According to PBEsol, an unsupported Ø 0.93 nm nanowire with [110] axial orientation, made of cobalt monoaluminide [Pm-3m] (24-atom Al12Co12 repeat unit) has a fractional coordination loss 1 − ⟨Z⟩/Z_bulk of the ideal cut (neighbors within 2.93 Å) of 27 % and a ratio of undercoordinated to total atoms Nuc/N_tot for the ideal bulk truncation of 75 %.

At the r2SCAN level, an unsupported Ø 1.64 nm nanowire with [111] axial orientation, made of molybdenum [Im-3m] (37-atom repeat unit) shows a fractional coordination loss 1 − ⟨Z⟩/Z_bulk of the ideal cut (neighbors within 3.28 Å) of 16 % and a ratio of undercoordinated to total atoms Nuc/N_tot for the ideal bulk truncation of 49 %.

At the r2SCAN level, a free-standing 0.43 nm diameter [111] nanowire of RuSi [Pm-3m] (6 atoms per repeat, as Ru3Si3) shows a fractional coordination loss 1 − ⟨Z⟩/Z_bulk of the ideal cut (neighbors within 3.03 Å) of 57 % and a ratio of undercoordinated to total atoms Nuc/N_tot for the ideal bulk truncation of 100 %.

At the r2SCAN level, an unsupported Ø 1.23 nm nanowire with [10-10] axial orientation, made of tantalum mononitride [P-6m2] (56-atom Ta28N28 repeat unit) shows a fractional coordination loss 1 − ⟨Z⟩/Z_bulk of the ideal cut (neighbors within 2.67 Å) of 19 % and a ratio of undercoordinated to total atoms Nuc/N_tot for the ideal bulk truncation of 50 %.

At the r2SCAN level, an unsupported Ø 1.85 nm nanowire with [100] axial orientation, made of Al1 Ir1 [Pm-3m] (60-atom Al30Ir30 repeat unit) shows a fractional coordination loss 1 − ⟨Z⟩/Z_bulk of the ideal cut (neighbors within 3.11 Å) of 14 % and a ratio of undercoordinated to total atoms Nuc/N_tot for the ideal bulk truncation of 47 %.

At the r2SCAN level, an unsupported Ø 1.15 nm nanowire with [100] axial orientation, made of rhodium monosilicide [P213] (38-atom Rh19Si19 repeat unit) shows a fractional coordination loss 1 − ⟨Z⟩/Z_bulk of the ideal cut (neighbors within 2.98 Å) of 22 % and a ratio of undercoordinated to total atoms Nuc/N_tot for the ideal bulk truncation of 63 %.

According to r2SCAN, a free-standing 1 nm diameter [110] nanowire of Al [Fm-3m] (14 atoms per repeat) has a fractional coordination loss 1 − ⟨Z⟩/Z_bulk of the ideal cut (neighbors within 3.38 Å) of 25 % and a ratio of undercoordinated to total atoms Nuc/N_tot for the ideal bulk truncation of 71 %.

At the r2SCAN level, a free-standing 0.78 nm diameter [110] nanowire of Al3Sc [Pm-3m] (16 atoms per repeat, as Al12Sc4) shows a fractional coordination loss 1 − ⟨Z⟩/Z_bulk of the ideal cut (neighbors within 3.47 Å) of 33 % and a ratio of undercoordinated to total atoms Nuc/N_tot for the ideal bulk truncation of 88 %.

According to r2SCAN, an unsupported Ø 0.73 nm nanowire with [110] axial orientation, made of gold [Fm-3m] (7-atom repeat unit) has a fractional coordination loss 1 − ⟨Z⟩/Z_bulk of the ideal cut (neighbors within 3.5 Å) of 36 % and a ratio of undercoordinated to total atoms Nuc/N_tot for the ideal bulk truncation of 86 %.

According to r2SCAN, an unsupported Ø 0.61 nm nanowire with [110] axial orientation, made of Al1 Pt1 [P213] (14-atom Al7Pt7 repeat unit) has a fractional coordination loss 1 − ⟨Z⟩/Z_bulk of the ideal cut (neighbors within 3.12 Å) of 43 % and a ratio of undercoordinated to total atoms Nuc/N_tot for the ideal bulk truncation of 100 %.

At the r2SCAN level, an unsupported Ø 0.43 nm nanowire with [100] axial orientation, made of metallic rhodium [Fm-3m] (4-atom repeat unit) shows a fractional coordination loss 1 − ⟨Z⟩/Z_bulk of the ideal cut (neighbors within 3.23 Å) of 58 % and a ratio of undercoordinated to total atoms Nuc/N_tot for the ideal bulk truncation of 100 %.

At the r2SCAN level, an unsupported Ø 1.73 nm nanowire with [111] axial orientation, made of tantalum metal [Im-3m] (37-atom repeat unit) shows a fractional coordination loss 1 − ⟨Z⟩/Z_bulk of the ideal cut (neighbors within 3.44 Å) of 16 % and a ratio of undercoordinated to total atoms Nuc/N_tot for the ideal bulk truncation of 49 %.

According to r2SCAN, an unsupported Ø 1.56 nm nanowire with [111] axial orientation, made of ruthenium monoaluminide [Pm-3m] (74-atom Al37Ru37 repeat unit) has a fractional coordination loss 1 − ⟨Z⟩/Z_bulk of the ideal cut (neighbors within 3.1 Å) of 16 % and a ratio of undercoordinated to total atoms Nuc/N_tot for the ideal bulk truncation of 49 %.

According to r2SCAN, an unsupported Ø 1.01 nm nanowire with [100] axial orientation, made of wolfram [Im-3m] (16-atom repeat unit) has a fractional coordination loss 1 − ⟨Z⟩/Z_bulk of the ideal cut (neighbors within 3.3 Å) of 27 % and a ratio of undercoordinated to total atoms Nuc/N_tot for the ideal bulk truncation of 75 %.

At the r2SCAN level, an unsupported Ø 0.94 nm nanowire with [110] axial orientation, made of nickel monoaluminide [Pm-3m] (24-atom Al12Ni12 repeat unit) shows a fractional coordination loss 1 − ⟨Z⟩/Z_bulk of the ideal cut (neighbors within 2.97 Å) of 27 % and a ratio of undercoordinated to total atoms Nuc/N_tot for the ideal bulk truncation of 75 %.

At the r2SCAN level, a free-standing 1.02 nm diameter [100] nanowire of NbAs [I41md] (16 atoms per repeat, as Nb8As8) shows a fractional coordination loss 1 − ⟨Z⟩/Z_bulk of the ideal cut (neighbors within 3.16 Å) of 23 % and a ratio of undercoordinated to total atoms Nuc/N_tot for the ideal bulk truncation of 62 %.

At the r2SCAN level, an unsupported Ø 0.86 nm nanowire with [100] axial orientation, made of nickel disilicide [Fm-3m] (24-atom Ni8Si16 repeat unit) shows a fractional coordination loss 1 − ⟨Z⟩/Z_bulk of the ideal cut (neighbors within 2.8 Å) of 27 % and a ratio of undercoordinated to total atoms Nuc/N_tot for the ideal bulk truncation of 75 %.

At the r2SCAN level, an unsupported Ø 1.24 nm nanowire with [0001] axial orientation, made of osmium [P63/mmc] (37-atom repeat unit) shows a fractional coordination loss 1 − ⟨Z⟩/Z_bulk of the ideal cut (neighbors within 3.21 Å) of 20 % and a ratio of undercoordinated to total atoms Nuc/N_tot for the ideal bulk truncation of 65 %.

At the r2SCAN level, an unsupported Ø 0.49 nm nanowire with [110] axial orientation, made of copper dialuminide [I4/mcm] (11-atom Al7Cu4 repeat unit) shows a fractional coordination loss 1 − ⟨Z⟩/Z_bulk of the ideal cut (neighbors within 3.06 Å) of 48 % and a ratio of undercoordinated to total atoms Nuc/N_tot for the ideal bulk truncation of 100 %.

At the PBEsol level, an unsupported Ø 1.72 nm nanowire with [110] axial orientation, made of platinum [Fm-3m] (43-atom repeat unit) shows a fractional coordination loss 1 − ⟨Z⟩/Z_bulk of the ideal cut (neighbors within 3.32 Å) of 14 % and a ratio of undercoordinated to total atoms Nuc/N_tot for the ideal bulk truncation of 47 %.

At the r2SCAN level, a free-standing 0.81 nm diameter [111] nanowire of Ir [Fm-3m] (24 atoms per repeat) shows a fractional coordination loss 1 − ⟨Z⟩/Z_bulk of the ideal cut (neighbors within 3.27 Å) of 33 % and a ratio of undercoordinated to total atoms Nuc/N_tot for the ideal bulk truncation of 92 %.

At the r2SCAN level, an unsupported Ø 1.2 nm nanowire with [100] axial orientation, made of tantalum monophosphide [I41md] (24-atom Ta12P12 repeat unit) shows a fractional coordination loss 1 − ⟨Z⟩/Z_bulk of the ideal cut (neighbors within 3.03 Å) of 18 % and a ratio of undercoordinated to total atoms Nuc/N_tot for the ideal bulk truncation of 50 %.

According to r2SCAN, an unsupported Ø 0.75 nm nanowire with [111] axial orientation, made of niobium metal [Im-3m] (7-atom repeat unit) has a fractional coordination loss 1 − ⟨Z⟩/Z_bulk of the ideal cut (neighbors within 3.45 Å) of 37 % and a ratio of undercoordinated to total atoms Nuc/N_tot for the ideal bulk truncation of 86 %.

According to r2SCAN, an unsupported Ø 0.42 nm nanowire with [110] axial orientation, made of cobalt monosilicide [P213] (8-atom Co4Si4 repeat unit) has a fractional coordination loss 1 − ⟨Z⟩/Z_bulk of the ideal cut (neighbors within 2.75 Å) of 58 % and a ratio of undercoordinated to total atoms Nuc/N_tot for the ideal bulk truncation of 100 %.